Calculated properties

Crystal; Space group; Case; Method; Result
Li3MnO2F2; Cmmm, No. 65; -; HSE03; "calculated max. energy gap near E_F 4.620 eV; calculated occupied-unoccupied gap 4.620 eV; largest local spin magnetic moment μ_spin 3.707 μB"
In2PAs(11-20); P3m1, No. 156; 6.3 Å thick film; optB88-vdW; surface energy σ 0.63 J/m^2
Zn6TeS2Se3; C2, No. 5; -; PBEsol; shortest nearest-neighbor distance 2.332 Å
Mg2Si(110); Fm-3m, No. 225; 9.0 Å thick film; HSE06; valence band maximum below the vacuum level 4.12 eV